Computed values

## rock-salt HoN, negative charge carriers (e⁻)
r2SCAN + SOC results
remark: The undoped crystal's own electrons and holes change the coefficient by 10 μV/K or more up to 10¹⁸ per cm³ at 600 K and up to 10¹⁹ at 900 K, and the second set's often at heavier doping and lower temperature too. Those values hang on the gap, and on giving electrons and holes the same relaxation time. r2SCAN usually makes a gap too narrow. In the DFT code and without spin-orbit coupling, HSE06 gives these bands a gap of 0.89 eV
thermoelectric power (TEP) at 600 K with doping of 1e+18 per cubic centimetre: -322 uV/K
thermoelectric power (TEP) at 600 K with doping of 1e+19 per cubic centimetre: -308 uV/K
thermoelectric power (TEP) at 600 K with doping of 1e+20 per cubic centimetre: -138 uV/K

## IO5Rb3 (Cmcm), negative charge carriers (e⁻)
HSE06 + SOC results
thermoelectric power (TEP) at 600 K with doping of 1e+18 per cubic centimetre: -508 uV/K
thermoelectric power (TEP) at 600 K with doping of 1e+19 per cubic centimetre: -312 uV/K
thermoelectric power (TEP) at 600 K with doping of 1e+20 per cubic centimetre: -136 uV/K

## HgNd2O4 (C2/m), p-type carriers
r2SCAN + SOC results
thermoelectric power (TEP) at 600 K with doping of 1e+18 per cubic centimetre: 798 uV/K
thermoelectric power (TEP) at 600 K with doping of 1e+19 per cubic centimetre: 599 uV/K
thermoelectric power (TEP) at 600 K with doping of 1e+20 per cubic centimetre: 401 uV/K
thermoelectric power (TEP) at 600 K with doping of 1e+21 per cubic centimetre: 200 uV/K

## Ag4CdGe2S7 (Cc), p-type carriers
HSE06 + SOC results
thermoelectric power (TEP) at 600 K with doping of 1e+18 per cubic centimetre: 683 uV/K
thermoelectric power (TEP) at 600 K with doping of 1e+19 per cubic centimetre: 485 uV/K
thermoelectric power (TEP) at 600 K with doping of 1e+20 per cubic centimetre: 289 uV/K
thermoelectric power (TEP) at 600 K with doping of 1e+21 per cubic centimetre: 105 uV/K

## Ge2SeTe (Pmc21), negative charge carriers (e⁻)
HSE06 + SOC results
thermoelectric power (TEP) at 600 K with doping of 1e+18 per cubic centimetre: -120 uV/K
thermoelectric power (TEP) at 600 K with doping of 1e+19 per cubic centimetre: -312 uV/K
thermoelectric power (TEP) at 600 K with doping of 1e+20 per cubic centimetre: -148 uV/K
thermoelectric power (TEP) at 600 K with doping of 1e+21 per cubic centimetre: -66 uV/K

## AuGeSc (P63mc), negative charge carriers (e⁻)
HSE06 + SOC results
thermoelectric power (TEP) at 600 K with doping of 1e+18 per cubic centimetre: -1 uV/K
thermoelectric power (TEP) at 600 K with doping of 1e+19 per cubic centimetre: -2 uV/K
thermoelectric power (TEP) at 600 K with doping of 1e+20 per cubic centimetre: -11 uV/K
thermoelectric power (TEP) at 600 K with doping of 1e+21 per cubic centimetre: -55 uV/K

## ζ-O5V2 (C2/m), p-type carriers
r2SCAN + SOC results
remark: The holes are so heavy that they may hop rather than move in bands, which the calculation assumes
thermoelectric power (TEP) at 600 K with doping of 1e+18 per cubic centimetre: 753 uV/K
thermoelectric power (TEP) at 600 K with doping of 1e+19 per cubic centimetre: 554 uV/K
thermoelectric power (TEP) at 600 K with doping of 1e+20 per cubic centimetre: 355 uV/K
thermoelectric power (TEP) at 600 K with doping of 1e+21 per cubic centimetre: 149 uV/K

## Ag2Al2STe3 (C2), p-type carriers
HSE06 + SOC results
thermoelectric power (TEP) at 600 K with doping of 1e+18 per cubic centimetre: 579 uV/K
thermoelectric power (TEP) at 600 K with doping of 1e+19 per cubic centimetre: 385 uV/K
thermoelectric power (TEP) at 600 K with doping of 1e+20 per cubic centimetre: 220 uV/K
thermoelectric power (TEP) at 600 K with doping of 1e+21 per cubic centimetre: 116 uV/K

## Y3TaO7 (P-1), electrons
HSE06 + SOC results
thermoelectric power (TEP) at 600 K with doping of 1e+18 per cubic centimetre: -704 uV/K
thermoelectric power (TEP) at 600 K with doping of 1e+19 per cubic centimetre: -505 uV/K
thermoelectric power (TEP) at 600 K with doping of 1e+20 per cubic centimetre: -307 uV/K
thermoelectric power (TEP) at 600 K with doping of 1e+21 per cubic centimetre: -118 uV/K

## InNaO6Si2 pyroxene, p-type carriers
r2SCAN + SOC results
thermoelectric power (TEP) at 600 K with doping of 1e+18 per cubic centimetre: 766 uV/K
thermoelectric power (TEP) at 600 K with doping of 1e+19 per cubic centimetre: 568 uV/K
thermoelectric power (TEP) at 600 K with doping of 1e+20 per cubic centimetre: 370 uV/K
thermoelectric power (TEP) at 600 K with doping of 1e+21 per cubic centimetre: 176 uV/K

## O22Si4Sr4Ti5 (C2/m), p-type carriers
HSE06 + SOC results
remark: The holes are so heavy that they may hop rather than move in bands, which the calculation assumes
thermoelectric power (TEP) at 600 K with doping of 1e+18 per cubic centimetre: 726 uV/K
thermoelectric power (TEP) at 600 K with doping of 1e+19 per cubic centimetre: 527 uV/K
thermoelectric power (TEP) at 600 K with doping of 1e+20 per cubic centimetre: 328 uV/K
thermoelectric power (TEP) at 600 K with doping of 1e+21 per cubic centimetre: 127 uV/K

## C4H10CuIN2 (C2/m), negative charge carriers (e⁻)
HSE06 + SOC results
thermoelectric power (TEP) at 600 K with doping of 1e+18 per cubic centimetre: -541 uV/K
thermoelectric power (TEP) at 600 K with doping of 1e+19 per cubic centimetre: -345 uV/K
thermoelectric power (TEP) at 600 K with doping of 1e+20 per cubic centimetre: -162 uV/K
thermoelectric power (TEP) at 600 K with doping of 1e+21 per cubic centimetre: -57 uV/K

## Nb2O11P2Sr (R-3m), p-type carriers
r2SCAN + SOC results
thermoelectric power (TEP) at 600 K with doping of 1e+18 per cubic centimetre: 793 uV/K
thermoelectric power (TEP) at 600 K with doping of 1e+19 per cubic centimetre: 594 uV/K
thermoelectric power (TEP) at 600 K with doping of 1e+20 per cubic centimetre: 396 uV/K
thermoelectric power (TEP) at 600 K with doping of 1e+21 per cubic centimetre: 194 uV/K

## Al2AsP (I-42d), electrons
HSE06 + SOC results
thermoelectric power (TEP) at 600 K with doping of 1e+18 per cubic centimetre: -546 uV/K
thermoelectric power (TEP) at 600 K with doping of 1e+19 per cubic centimetre: -349 uV/K
thermoelectric power (TEP) at 600 K with doping of 1e+20 per cubic centimetre: -166 uV/K
thermoelectric power (TEP) at 600 K with doping of 1e+21 per cubic centimetre: -49 uV/K

## CaMgPSbSr (Cmc21), p-type carriers
HSE06 + SOC results
thermoelectric power (TEP) at 600 K with doping of 1e+18 per cubic centimetre: 589 uV/K
thermoelectric power (TEP) at 600 K with doping of 1e+19 per cubic centimetre: 392 uV/K
thermoelectric power (TEP) at 600 K with doping of 1e+20 per cubic centimetre: 206 uV/K
thermoelectric power (TEP) at 600 K with doping of 1e+21 per cubic centimetre: 70 uV/K

## HgMgSe2 (R3m), negative charge carriers (e⁻)
r2SCAN + SOC results
remark: The undoped crystal's own electrons and holes change the coefficient by 10 μV/K or more up to 10¹⁸ per cm³ at 900 K, and the second set's often at heavier doping and lower temperature too. Those values hang on the gap, and on giving electrons and holes the same relaxation time. r2SCAN usually makes a gap too narrow. HSE06 gives these bands a gap of 1.00 eV
thermoelectric power (TEP) at 600 K with doping of 1e+18 per cubic centimetre: -278 uV/K
thermoelectric power (TEP) at 600 K with doping of 1e+19 per cubic centimetre: -117 uV/K

## HfMgN2 (I41/amd), negative charge carriers (e⁻)
HSE06 + SOC results
thermoelectric power (TEP) at 600 K with doping of 1e+18 per cubic centimetre: -452 uV/K
thermoelectric power (TEP) at 600 K with doping of 1e+19 per cubic centimetre: -258 uV/K
thermoelectric power (TEP) at 600 K with doping of 1e+20 per cubic centimetre: -96 uV/K

## GeHg2Se4 (I-4), negative charge carriers (e⁻)
HSE06 + SOC results
thermoelectric power (TEP) at 600 K with doping of 1e+18 per cubic centimetre: -312 uV/K
thermoelectric power (TEP) at 600 K with doping of 1e+19 per cubic centimetre: -138 uV/K
thermoelectric power (TEP) at 600 K with doping of 1e+20 per cubic centimetre: -45 uV/K

## As2CdSr2 (Cmc21), negative charge carriers (e⁻)
r2SCAN + SOC results
thermoelectric power (TEP) at 600 K with doping of 1e+18 per cubic centimetre: -340 uV/K
thermoelectric power (TEP) at 600 K with doping of 1e+19 per cubic centimetre: -161 uV/K
thermoelectric power (TEP) at 600 K with doping of 1e+20 per cubic centimetre: -66 uV/K

## NSbSr2Zn (P21/m), negative charge carriers (e⁻)
r2SCAN + SOC results
remark: The undoped crystal's own electrons and holes change the coefficient by 10 μV/K or more up to 10¹⁸ per cm³ at 600 K and up to 10¹⁹ at 900 K, and the second set's often at heavier doping and lower temperature too. Those values, of which some even have their sign reversed, hang on the gap, and on giving electrons and holes the same relaxation time. r2SCAN usually makes a gap too narrow. HSE06 gives these bands a gap of 1.00 eV
thermoelectric power (TEP) at 600 K with doping of 1e+18 per cubic centimetre: -605 uV/K
thermoelectric power (TEP) at 600 K with doping of 1e+19 per cubic centimetre: -471 uV/K
thermoelectric power (TEP) at 600 K with doping of 1e+20 per cubic centimetre: -276 uV/K
thermoelectric power (TEP) at 600 K with doping of 1e+21 per cubic centimetre: -101 uV/K

## Tl4O3 (P21/m), holes
r2SCAN + SOC results
remark: The undoped crystal's own electrons and holes change the coefficient by 10 μV/K or more up to 10¹⁹ per cm³ at 900 K, and the second set's often at heavier doping and lower temperature too. Those values hang on the gap, and on giving electrons and holes the same relaxation time. r2SCAN usually makes a gap too narrow. HSE06 gives these bands a gap of 1.19 eV
thermoelectric power (TEP) at 600 K with doping of 1e+18 per cubic centimetre: 630 uV/K
thermoelectric power (TEP) at 600 K with doping of 1e+19 per cubic centimetre: 434 uV/K
thermoelectric power (TEP) at 600 K with doping of 1e+20 per cubic centimetre: 247 uV/K
thermoelectric power (TEP) at 600 K with doping of 1e+21 per cubic centimetre: 111 uV/K

## CaSn4Te5 (Immm), p-type carriers
HSE06 + SOC results
thermoelectric power (TEP) at 600 K with doping of 1e+18 per cubic centimetre: 360 uV/K
thermoelectric power (TEP) at 600 K with doping of 1e+19 per cubic centimetre: 216 uV/K
thermoelectric power (TEP) at 600 K with doping of 1e+20 per cubic centimetre: 145 uV/K
thermoelectric power (TEP) at 600 K with doping of 1e+21 per cubic centimetre: 52 uV/K

## AlCY (Cmcm), p-type carriers
r2SCAN + SOC results
remark: The undoped crystal's own electrons and holes change the coefficient by 10 μV/K or more up to 10²¹ per cm³ at 300 K, up to 10²¹ at 600 K and up to 10²¹ at 900 K, and the second set's often at heavier doping and lower temperature too. Those values, of which some even have their sign reversed, hang on the overlap, and on giving electrons and holes the same relaxation time. r2SCAN can close a real gap. HSE06 gives these bands no gap
thermoelectric power (TEP) at 600 K with doping of 1e+18 per cubic centimetre: -15 uV/K
thermoelectric power (TEP) at 600 K with doping of 1e+19 per cubic centimetre: -15 uV/K
thermoelectric power (TEP) at 600 K with doping of 1e+20 per cubic centimetre: -15 uV/K
thermoelectric power (TEP) at 600 K with doping of 1e+21 per cubic centimetre: -3 uV/K

## B6Ba2O12Sr (R-3c), p-type carriers
r2SCAN + SOC results
thermoelectric power (TEP) at 600 K with doping of 1e+18 per cubic centimetre: 755 uV/K
thermoelectric power (TEP) at 600 K with doping of 1e+19 per cubic centimetre: 557 uV/K
thermoelectric power (TEP) at 600 K with doping of 1e+20 per cubic centimetre: 358 uV/K
thermoelectric power (TEP) at 600 K with doping of 1e+21 per cubic centimetre: 154 uV/K

## GeS7Sb4 (P21/m), p-type carriers
HSE06 + SOC results
thermoelectric power (TEP) at 600 K with doping of 1e+18 per cubic centimetre: 632 uV/K
thermoelectric power (TEP) at 600 K with doping of 1e+19 per cubic centimetre: 434 uV/K
thermoelectric power (TEP) at 600 K with doping of 1e+20 per cubic centimetre: 244 uV/K
thermoelectric power (TEP) at 600 K with doping of 1e+21 per cubic centimetre: 86 uV/K

## N2SiZn (I-42d), p-type carriers
r2SCAN + SOC results
thermoelectric power (TEP) at 600 K with doping of 1e+18 per cubic centimetre: 771 uV/K
thermoelectric power (TEP) at 600 K with doping of 1e+19 per cubic centimetre: 573 uV/K
thermoelectric power (TEP) at 600 K with doping of 1e+20 per cubic centimetre: 377 uV/K
thermoelectric power (TEP) at 600 K with doping of 1e+21 per cubic centimetre: 199 uV/K

## Pb3Mg3(TeO6)(PO4)2 (P321), electrons
r2SCAN + SOC results
thermoelectric power (TEP) at 600 K with doping of 1e+18 per cubic centimetre: -519 uV/K
thermoelectric power (TEP) at 600 K with doping of 1e+19 per cubic centimetre: -322 uV/K
thermoelectric power (TEP) at 600 K with doping of 1e+20 per cubic centimetre: -143 uV/K
thermoelectric power (TEP) at 600 K with doping of 1e+21 per cubic centimetre: -28 uV/K

## Ba3In2WO9 (P-3m1), holes
HSE06 + SOC results
thermoelectric power (TEP) at 600 K with doping of 1e+18 per cubic centimetre: 788 uV/K
thermoelectric power (TEP) at 600 K with doping of 1e+19 per cubic centimetre: 589 uV/K
thermoelectric power (TEP) at 600 K with doping of 1e+20 per cubic centimetre: 392 uV/K
thermoelectric power (TEP) at 600 K with doping of 1e+21 per cubic centimetre: 202 uV/K

## AlAs3Ca3 (Pnma), p-type carriers
HSE06 + SOC results
thermoelectric power (TEP) at 600 K with doping of 1e+18 per cubic centimetre: 545 uV/K
thermoelectric power (TEP) at 600 K with doping of 1e+19 per cubic centimetre: 351 uV/K
thermoelectric power (TEP) at 600 K with doping of 1e+20 per cubic centimetre: 180 uV/K
thermoelectric power (TEP) at 600 K with doping of 1e+21 per cubic centimetre: 63 uV/K

## BaYCuTe3 (Cmcm), electrons
r2SCAN + SOC results
remark: The undoped crystal's own electrons and holes change the coefficient by 10 μV/K or more up to 10¹⁸ per cm³ at 600 K and up to 10¹⁹ at 900 K, and the second set's often at heavier doping and lower temperature too. Those values hang on the gap, and on giving electrons and holes the same relaxation time. r2SCAN usually makes a gap too narrow. HSE06 gives these bands a gap of 0.90 eV
thermoelectric power (TEP) at 600 K with doping of 1e+18 per cubic centimetre: -497 uV/K
thermoelectric power (TEP) at 600 K with doping of 1e+19 per cubic centimetre: -315 uV/K
thermoelectric power (TEP) at 600 K with doping of 1e+20 per cubic centimetre: -137 uV/K

## Cd2STe (R3m), negative charge carriers (e⁻)
HSE06 + SOC results
thermoelectric power (TEP) at 600 K with doping of 1e+18 per cubic centimetre: -332 uV/K
thermoelectric power (TEP) at 600 K with doping of 1e+19 per cubic centimetre: -155 uV/K
thermoelectric power (TEP) at 600 K with doping of 1e+20 per cubic centimetre: -52 uV/K

## La3O6Y (Ia-3), p-type carriers
r2SCAN + SOC results
thermoelectric power (TEP) at 600 K with doping of 1e+18 per cubic centimetre: 680 uV/K
thermoelectric power (TEP) at 600 K with doping of 1e+19 per cubic centimetre: 482 uV/K
thermoelectric power (TEP) at 600 K with doping of 1e+20 per cubic centimetre: 289 uV/K
thermoelectric power (TEP) at 600 K with doping of 1e+21 per cubic centimetre: 120 uV/K